First-principles data

amorphous Al2O3 with 7.2 OH per nm², carrying the product of O-H* + Ru(EtCp)(NC4H4) → O-Ru(EtCp)* + pyrrole, reaction Ru(EtCp)* + H2 → RuH* + EtCpH, 1.11 nm² cell; r2SCAN+rVV10 (remark: not checked against measurements; one patch of a glass that a learned potential made; the precursor's own reaction is doubtful; the reference surface relaxed to a lower form; the slab has a lower form); reaction energy (from the separated reactants to the separated products) 3.81 eV; reaction energy (from the separated reactants to the separated products, with the surface annealed) 3.06 eV
amorphous MoO$_{3}$ with an OH density of 4.1 nm⁻², as a model of native Mo oxide, reaction O-H* + MoCl5 → O-MoCl4* + HCl at a full inhibitor layer of pyridine (bound by pyridine → C5H4N* + H*; 2.0 per nm²), less one molecule per cell,, 1.46 nm² periodic slab model; r2SCAN+rVV10 (remark: not checked against measurements; a structure isn't fully relaxed; one patch of a glass that a learned potential made); reaction energy (from the separated reactants to the separated products) -1.08 eV
pristine amorphous HfO$_{2}$, reaction Ru(tmm)(CO)3 → Ru(tmm)(CO)2* + CO (Ru(tmm)(CO)3 = tricarbonyl(trimethylenemethane)ruthenium) at a full inhibitor layer of aniline (bound by aniline → C6H6N* + H*; 1.7 per nm²), 1.19 nm² periodic slab model; rev-vdW-DF2//r2SCAN+rVV10 (remark: not checked against measurements; one patch of a glass that a learned potential made); reaction energy (from the separated reactants to the adsorbed products) 0.80 eV; reaction energy (from the separated reactants to the separated products) 0.78 eV
amorphous SiO2 with 4.1 OH per nm², reaction O-H* + Ru(EtCp)2 → O-Ru(EtCp)* + EtCpH (Ru(EtCp)2 = bis(ethylcyclopentadienyl)ruthenium) at a full inhibitor layer of octylphosphonic acid (bound by OctPO3H2 + OH* → PC8H18O3* + H2O; 4.1 per nm²), less one molecule per cell,, 1.45 nm² cell; ωB97M-V//r2SCAN+rVV10 (remark: not checked against measurements; one patch of a glass that a learned potential made; the reference layer relaxed to a lower form; the slab has a lower form); reaction energy (from the separated reactants to the adsorbed products) 1.32 eV
clean Cu(111) surface, reaction [C2H3O2]* + HfCp2Me2 → Me* + [C2H3O2]Hf(C5H5)2Me* (HfCp2Me2 = bis(cyclopentadienyl)dimethylhafnium) at a full inhibitor layer of acetic acid (bound by AcOH → C2H3O2* + ½ H2; 6.7 per nm²), less one molecule per cell,, 1.48 nm² periodic slab model; r2SCAN+rVV10 (remark: not checked against measurements); reaction energy (from the separated reactants to the adsorbed products) -1.45 eV
TiN (100), bare, reaction [C2H5S]* + Mo(CO)6 → [C2H5S]Mo(CO)5* + CO at a full inhibitor layer of ethanethiol (bound by EtSH → C2H5S* + ½ H2; 5.0 per nm²), 1.78 nm² periodic slab model; rev-vdW-DF2//r2SCAN+rVV10 (remark: not checked against measurements; other bonds change too); reaction energy (from the separated reactants to the adsorbed products) 0.79 eV; reaction energy (from the separated reactants to the separated products) 0.80 eV
clean Ru(0001) surface, reaction Cu(dmap)2 → Cu(dmap)* + dmap* (Cu(dmap)2 = bis(1-dimethylamino-2-propoxo)copper), 1.57 nm² periodic slab model; r2SCAN+rVV10 (remark: not checked against measurements); reaction energy (from the separated reactants to the adsorbed products, with the surface annealed) -4.75 eV
Co native oxide surface model: wurtzite CoO(0001), 5.7 OH/nm², all bridging, reaction Ru(tmm)(CO)3 → C7H5O3Ru* + H* (by C-H scission, and then H2O leaves to the gas; Ru(tmm)(CO)3 = tricarbonyl(trimethylenemethane)ruthenium) at a full inhibitor layer of butylphosphonic acid (bound by BuPO3H2 → PC4H10O3* + H*; 2.8 per nm²), less one molecule per cell,, 1.40 nm² periodic slab model; r2SCAN+rVV10 (remark: not checked against measurements); reaction energy (from the separated reactants to the adsorbed products) -0.07 eV; reaction energy (from the separated reactants to the separated products) 0.70 eV
clean Pt(111) surface, reaction C5H7O2* + H2 → Hacac + H* at a full inhibitor layer of acetylacetone (enol) (bound by Hacac → C5H7O2* + ½ H2; 2.4 per nm²), 1.67 nm² periodic slab model; RPBE//r2SCAN+rVV10 (remark: r2SCAN+rVV10 missed its lab check on layers' densities and losses); reaction energy (from the separated reactants to the adsorbed products) -0.31 eV; reaction energy (from the separated reactants to the separated products) -1.39 eV; desorption energy of the gaseous product -1.08 eV
a-Si$_{3}$N$_{4}$ with 4.3 NH$_{2}$/nm² and 4.3 NH/nm², reaction Ru(acac)2(CO)2 → Ru(acac)2(CO)* + CO (Ru(acac)2(CO)2 = bis(acetylacetonato)dicarbonylruthenium), 2.33 nm² periodic slab model; ωB97M-V//r2SCAN+rVV10 (remark: not checked against measurements; its edge-sharing tetrahedra may be unusually reactive; one patch of a glass that a learned potential made; the slab has a lower form); reaction energy (from the separated reactants to the adsorbed products) -0.83 eV; reaction energy (from the separated reactants to the separated products) -0.57 eV; desorption energy of the gaseous product 0.26 eV
Si(100)-(2×1), with one OH and one H on each dimer, and every OH on the same side of the row, reaction O-H* + Ru(dmbd)(CO)3 → O-Ru(CO)3(dmbd·H)* (Ru(dmbd)(CO)3 = tricarbonyl(2,3-dimethylbutadiene)ruthenium), 1.18 nm² cell; optB88-vdW//r2SCAN+rVV10 (remark: not checked against measurements); reaction energy (from the separated reactants to the adsorbed products) -0.59 eV
clean W(110) surface, reaction AlMe3 → AlMe2* + Me* (AlMe3 = trimethylaluminium) at a full inhibitor layer of butanethiol (bound by BuSH → C4H9S* + ½ H2; 6.1 per nm²), less one molecule per cell,, 1.48 nm² periodic slab model; optB88-vdW//r2SCAN+rVV10 (remark: not checked against measurements; the inhibitors move aside, over an unknown barrier; the reference layer relaxed to a lower form); reaction energy (from the separated reactants to the adsorbed products) -0.98 eV